DFT results

LDA run on Ta3In [P4/mmm] finished: lowest optical phonon at the zone centre (negative if imaginary) = 110.0 cm⁻¹
r2SCAN run on Cd4MgS5 [R3m, no. 160], -1.2% equibiaxial strain in (11-20) finished: lowest optical phonon at the zone centre (negative if imaginary) = 29.23 cm⁻¹
PBEsol run on ZnSnS2 [P-3m1, no. 164] finished: lowest optical phonon at the zone centre (negative if imaginary) = -52.96 cm⁻¹
HSE06 run on Hg4Mg2Se5S [Cm, no. 8], +0.75% equibiaxial strain in (100) finished: lowest optical phonon at the zone centre (negative if imaginary) = 27.04 cm⁻¹
rev-vdW-DF2 run on AlB2-type BaGa2 [P6/mmm] finished: lowest optical phonon at the zone centre (negative if imaginary) = 74.01 cm⁻¹
PET-OMat-S (machine-learned potential) run on HfIrPtAu [Pmmm] finished: lowest optical phonon at the zone centre (negative if imaginary) = 97.85 cm⁻¹
r2SCAN run on Ga2NiRh3 [P2/m, no. 10], in the Rh3PtGa2 lattice finished: lowest optical phonon at the zone centre (negative if imaginary) = 71.66 cm⁻¹
MACE-MPA-0 (machine-learned potential) run on SnAgNi [I4/mmm, no. 139] finished: lowest optical phonon at the zone centre (negative if imaginary) = 63.94 cm⁻¹
r2SCAN run on ZnRuPtZr [F-43m, no. 216] finished: lowest optical phonon at the zone centre (negative if imaginary) = 155.8 cm⁻¹
PET-OMAD-S (machine-learned potential) run on B2NP [Pmn21, no. 31] finished: lowest optical phonon at the zone centre (negative if imaginary) = 230.6 cm⁻¹, mean lattice thermal conductivity at 300 K = 88.19 W/(m K), mean lattice thermal conductivity at 300 K with a single isotope of each element = 94.18 W/(m K)
PET-OMAD-S+D3(BJ) (machine-learned potential) run on Mg3STe2 [P-3m1, no. 164], -1% equibiaxial strain in (10-10) finished: lowest optical phonon at the zone centre (negative if imaginary) = 77.40 cm⁻¹
r2SCAN run on InLu3S6 [R3, no. 146], in the Y3InS6 lattice finished: lowest optical phonon at the zone centre (negative if imaginary) = 66.38 cm⁻¹, mean electronic relative permittivity = 6.211, long-wavelength refractive index (mean over directions) = 2.492, birefringence (extraordinary less ordinary index) = -0.024
HISS+SOC run on AlIn4CuS8 [P-42m, no. 111] finished: lowest optical phonon at the zone centre (negative if imaginary) = 55.17 cm⁻¹
rVV10 run on iodine trichloride [P-1, no. 2] finished: lowest optical phonon at the zone centre (negative if imaginary) = 52.24 cm⁻¹
PBEsol run on Fe5Sn [Cmmm], on the lattice of Fe5Ge (remark: doubtful: it relaxed to a cell whose proportions differ from the given one's by over 8%) finished: lowest optical phonon at the zone centre (negative if imaginary) = 104.8 cm⁻¹
SevenNet-0 (machine-learned potential) run on Zr3CN [R32, no. 155] finished: lowest optical phonon at the zone centre (negative if imaginary) = 123.3 cm⁻¹